Calculated properties

According to r2SCAN+rVV10, SrCd2Cl6 (strontium cadmium chloride) (#162) has a formation enthalpy of -1.90 eV/atom. According to DFT-r2SCAN, the (112) surface of HfVAs (Pnma) has an E_surf of 1.82 J/m2. According to DFT-r2SCAN, the (101) surface of Zr5Ge4 (zirconium germanide) (#92) has an E_vac − EF of 4.42 eV. According to DFT-r2SCAN, the neutral Mg vacancy in MgTiRh intermetallic (#129) has a change in net spin moment caused by a single vacancy of 0.00 Bohr magnetons. At the vdW-DF3-opt2 level, Y2OBr2 (#166) shows a magnetic moment of 0.00 Bohr magnetons per atom. At the r2SCANh level, Ca7CuPd8Te8O48 (#2) (remark: the magnetic order is undecided) shows a highest magnetic moment on any atom of 0.80 Bohr magnetons and a saturation magnetisation μ_0M_s of 0.01 T. At the DFT-r2SCAN level, Tl2Ti2O5 (thallium titanium oxide) (#12) shows a modulus of rigidity of 23 GPa and a tensile modulus of 63 GPa. According to RPBE, the (111) surface of NiB (Cmcm) has an E_ads(H) from RPBE of -0.26 eV. According to DFT-r2SCAN, Cu2HgSnSe2S2 (#5) has a cell volume per atom of 22.9 Å3/atom. At the DFT-r2SCAN level, interstitial S in Co3Ni2 intermetallic (#166) shows a binding energy Eb of one inserted S atom of -1.89 eV, a volume change on inserting one S atom of 18.8 Å^3 and a M_tot(host cell + one S atom) − M_tot(host cell) of -1.29 Bohr magnetons. At the DFT-r2SCAN level, La2NiSn4 intermetallic (#38) shows a theoretical density of 7.30 g/cm^3, an E_compound − E_competing phases of -2 meV per atom, a cohesive energy Ec of 4.37 eV/atom and an electronic density of states at the Fermi level N(EF) of 0.43 per eV per atom. According to DFT-r2SCAN, Ca4Ni3C4N (#12) has a calculated bandgap energy of 0.00 eV. At the DFT-HSE06 level, ZnGeTeO6 (#163) shows a cell volume per atom of 10.0 Å3/atom. According to G₀W₀@r2SCAN, MgAl2SiN4 (#31) has a minimum vertical band gap from one-shot GW with spin-orbit coupling of 6.59 eV and a calculated difference between the direct and fundamental band gaps (G0W0+SOC) of 0.15 eV. According to DFT-r2SCAN, CsZr2(AsO4)3 (#167) has a magnetic moment of 0.00 Bohr magnetons per atom. At the DFT-r2SCAN level, GdHg3 intermetallic (#194) shows a formation enthalpy of -0.42 eV/atom. According to the study of adsorption in HSE06+D4 (starting from r2SCAN's structures), the (01-12) surface of Sc2In4O9 (scandium indium oxide) (#165) has an adsorption energy of fluorine from HSE06 with the D4 dispersion correction of 1.117 eV. At the DFT-r2SCAN level, BaYCuS3 (Cmcm) shows a theoretical density of 4.61 g/cm^3, an E_compound − E_competing phases of -59 meV per atom and a cohesive energy Ec of 5.14 eV/atom. At the DFT-r2SCAN level, LiBaSb (P4/nmm) shows a modulus of rigidity of 21 GPa and a tensile modulus of 52 GPa. According to derived from r2SCAN, and from the RPA on the lowest face (on RPBE's orbitals, with r2SCAN's relaxation), YCu4Ga intermetallic (#65) has a shear modulus times atomic spacing, normalized by the random-phase approximation (RPA) surface energy of 8.4. According to DFT-r2SCAN, HfTiZnN (P63mc) has a magnetic moment of 0.00 Bohr magnetons per atom. Experimentally, KCaI3 (Cmcm) has a density of 3.81 g/cm³. According to DFT-r2SCAN, KCaI3 (Cmcm) has a theoretical density of 3.75 g/cm^3, an E_compound − E_competing phases of -2 meV per atom and a cohesive energy Ec of 3.15 eV/atom. According to DFT-PBEsol, Hg4CdSe5 (I-4m2) has a magnetic moment of 0.00 Bohr magnetons per atom. At the DFT-r2SCAN level, Ca3AlO (calcium aluminum oxide) (#221) (remark: the magnetic order is undecided) shows a highest magnetic moment on any atom of 0.20 Bohr magnetons, a saturation magnetisation μ_0M_s of 0.05 T and an absolute DOS spin polarization at EF of 1 %.